Computed values

* monoclinic HgV2O6 (C2/m): DD-RSH-CAM with spin-orbit coupling theoretical DD-RSH-CAM direct–fundamental gap difference E_g,dir − E_g 0.14 eV
* monoclinic SrBiScHfO6 (Pc): DD-RSH-CAM with spin-orbit coupling theoretical DD-RSH-CAM direct–fundamental gap difference E_g,dir − E_g 0.35 eV